Simulation summary

Within WC, RuPd₃Al₄ [Im-3m] (remark: doubtful: it includes the strain energy of another functional's geometry) is found to have an excess enthalpy over a mechanical mixture of Pm-3m PdAl and Pm-3m RuAl of -24.25 meV/atom.